Computed values

Task: estimate the PBEsol result for a neutral carbon vacancy defect (site 2 of 3) in Nb2Si3C5 (space group No. 8) (30-atom cell, from the pure elements).
Answer: formation energy 0.4 eV